Calculated properties

Compound  Space group  Case  Method  Volume [A^3/atom]
SrZn2Ge2  I4/mmm, No. 139  -2% uniaxial strain along [100]  r2SCAN meta-GGA  20.1